Calculated properties

Q: What does PBEsol+D3(BJ) give for a neutral Sr-on-Ba antisite (site 2 of 2) in Ba<sub>4</sub>SrTe<sub>5</sub> (R-3m) (30-atom cell, from the pure elements) (remark: doubtful: it includes the strain energy of another functional's geometry)?
A: The formation energy is 0.33 eV.

Task: estimate the optPBE-vdW result for a neutral Zn vacancy in LaPd<sub>4</sub>Zn (Cmmm) (36-atom cell, from the pure elements) (remark: doubtful: it includes the strain energy of another functional's geometry).
Answer: formation energy 1.92 eV